Simulation summary

| Compound | Case | Functional | Remark | Calculated mean energy of the majority-spin Ga p level in the gap (above the valence band edge) [eV] | Calculated bottom of the majority-spin Ga p level in the gap (above the valence band edge) [eV] | Calculated top of the majority-spin Ga p level in the gap (above the valence band edge) [eV] | Occupation of the in-gap majority-spin Ga p state [%] | Share on Ga of the majority-spin Ga p level in the gap [%] |
|---|---|---|---|---|---|---|---|---|
| 4H-SiC (P63mc) with a substitutional Ga concentration of 3.0×10²¹/cm³ (6.25% of C lattice sites) | ordered array of neutral impurities on hexagonal (h) sites, 4 nearest-neighbor Si, pure host's r2SCAN lattice, local symmetry 3m, spin-orbit coupling neglected | r²SCAN | not checked against measurements; another form is close in energy, and other methods may prefer it; the valence band edge is ill-defined | 0.30 | -0.81 | 0.90 | 100 | 31 |